Simulation summary

amorphous In-Ga-O with In:Ga = 2:1, In atom (bonded to 6 O at 2.07 to 2.23 Å), defect-free quenched configuration #2; LAK on r2SCAN geometries (remark: such values missed their lab check, which had only other elements; a learned potential made the glass; the sign means little, as η is near 1); quadrupole coupling C_Q of ¹¹⁵In -159 MHz
In-Ga-Zn oxide (amorphous, 10:1:1 metal atomic ratio), O atom (bonded to 3 In; 3.77 Å from the defect) at interstitial H (charge +1; as a hydroxyl; nearest metals Zn at 2.2 Å, In at 2.5 Å, In at 2.6 Å, In at 2.7 Å and In at 2.9 Å); HSE06 on r2SCAN geometries (remark: such values missed their lab check; a learned potential made the glass); quadrupole coupling C_Q of ¹⁷O 2.44 MHz